Q: What does r²SCAN ΔSCF on r²SCAN+rVV10 geometries give for a C atom (bonded to 3 H and Si; one of 3 alike) of intact adsorbed SiMe3(NMe2) on clean m-HfO2(001) (θ = 0.95 nm⁻²) (remark: not checked against measurements; the surface is metastable, as it has a lower form; a bond of the surface opens)?
A: The binding-energy offset of the C 1s XPS peak from that of C bonded to 3 H and one Si in gas-phase N-(trimethylsilyl)dimethylamine is 0.01 eV, the initial-state contribution to ΔEB(C 1s), referenced to the C site with one Si and 3 H neighbors in (CH3)3SiN(CH3)2(g) is 1.18 eV and the core-hole screening contribution to the C 1s BE shift with respect to C bonded to 3 H and one Si in the free Me3SiNMe2 molecule is -1.17 eV.